DFT results

Crystal	Symmetry	Functional	Result
rhombohedral HfU₃Rb₂O₁₂	R3̄m	r²SCAN	nearest-neighbour bond length d(U–O) 2.00 angstrom; nearest-neighbour bond length d(Hf–O) 2.07 angstrom; nearest-neighbour bond length d(Rb–O) 3.40 angstrom
Ta5NbW6	Immm	r²SCAN	G-modulus 73.0 GPa; E-modulus 200 GPa; transverse contraction ratio 0.37; theoretical density 17.3 g cm⁻³; K 254 GPa; universal anisotropy 0.16